DFT results

DFT-PBEsol gives the band of the symmetric C-H stretch of CH3 bonded to N (3 modes per cell) at the reacting site after the step Si-H* + Hf(NEtMe)4 → Si-Hf(NEtMe)3* + HNEtMe on fully H-covered Si(111) surface (one terminal H per first-layer Si) (1.2 nm² per periodic cell) (remark: not checked against measurements; the product may have lower forms; rough, from few k-points) a per-cell infrared absorption intensity summed over x and y in the surface plane of 140 km/mol. DFT-PBEsol predicts that the band of the O-H stretch of weakly hydrogen-bonded OH bonded to Si (2 modes per cell) at the reacting site before the step O-H* + HfCp(NMe2)3 → O-Hf(C5H5)(NMe2)2* + HNMe2 on α-cristobalite SiO2(101) with 4.9 single silanols per nm² (1.6 nm² cell) (remark: not checked against measurements; rough, from few k-points) has a per-cell infrared absorption intensity summed over x and y in the surface plane of 1100 km/mol. DFT-PBEsol gives the band of the Si-H stretch of SiH2 bonded to Cl and O (2 modes per cell) at the reacting site after the step O-H* + SiH2Cl2 → O-SiH2Cl* + HCl on hydroxylated α-Al2O3(0001) slab bearing 15.3 bridging OH per square nanometer of surface (1.4 nm² per periodic cell) (remark: not checked against measurements; the product may have lower forms; rough, from few k-points) a per-cell infrared absorption intensity summed over x and y in the surface plane of 350 km/mol. r²SCAN+rVV10 predicts that the band of the bend of NH bonded to C and Hf (mixed with the bend of CH bonded to two C; C-C stretch of CH bonded to two C; the higher in wavenumber of 2 such; one mode per cell) at the reacting site after the step OH* + aniline → NHPh* + H2O on hydroxylated (-111) surface of monoclinic HfO2 with 2.3 terminal OH/nm² and 2.3 bridging OH/nm² (1.3 nm² per periodic cell) (remark: not checked against measurements; the product may have lower forms) has an IIR per cell (E ⊥ surface) of 19 km/mol. r²SCAN+rVV10 gives the band of the B-F stretch of F bonded to B (one mode per cell) at the reacting site before the step F* + BF2* → BF3 (earlier: BF3 dissociates at its bond to F) on bare Ru(0001) (1.0 nm² cell) (remark: not checked against measurements) an IIR per cell (E ⊥ surface) of 110 km/mol. r²SCAN+rVV10 gives the band of the Si-F stretch of F bonded to Si (mixed with the Si-N stretch of NH bonded to two Si; motion of the slab's own bonds; the higher in wavenumber of 2 such; 2 modes per cell) on amorphous Si3N4 with 4.3 F and 4.3 NH per nm² (1.2 nm² cell) (remark: not checked against measurements; one small patch, and a learned potential made the glass) an IIR per cell (E ⊥ surface) of 130 km/mol.